Computed values

Formula & Method & Remark & log10 of the upper-bound first-order rate constant (s⁻¹) in the high-pressure limit at 200 °C & log10 of the upper-bound first-order rate constant (s⁻¹) in the high-pressure limit at 300 °C & log10 of the upper-bound first-order rate constant (s⁻¹) in the high-pressure limit at 400 °C \\
\hline
gas-phase reaction Si(OSiMe3)4 → Si(OSiMe3)3 + OSiMe3 & a collision-limit estimate on r²SCAN-D4//PBE0-D3(BJ) & not checked against measurements & -43.2 & -32.1 & -24.3 \\